HISS predicts that the (11-20) surface plane of ZnTe (zinc telluride) [P6₄22, #181] (7.1 Å slab) has an ionization potential (IP) of 5.42 eV. In experiments on ZnTe (phase not stated), the ionisation energy is 5.76 eV (photothreshold).
r²SCAN gives the (010) surface of ZrMoN2 [Pnma] (6.1 Å film) a mean distance to the closest neighbouring atom of 2.062 Å, a slab thickness between the outermost nuclei of 4.566 Å and a closest atom–atom distance of 2.017 Å.
HSE06 predicts that the (100) surface plane of Hf₄NbC₅ [I4/m, #87] (10.8 Å slab) has a calculated bandgap energy of 0.00 eV.
LDA predicts that the (001) surface plane of Rb₃Cd₂Cl₇ [I4/mmm, #139] (13.1 Å slab) has an electron affinity (EA) of 3.64 eV.